Computed values

We ran DD-RSH-CAM on Si on Te's site in ZnTe (space group F-43m) and found that its Si–Zn nearest-neighbour bond length for charge 0 is 2.41 Å, its off-center distance of the Si dopant, charge state 0 is 0.09 Å, its Si–Zn nearest-neighbour bond length for charge -1 is 2.35 Å, its off-center distance of the Si dopant, charge state -1 is 0.10 Å, its Si–Zn nearest-neighbour bond length for charge -2 is 2.33 Å and its off-center distance of the Si dopant, charge state -2 is 0.03 Å.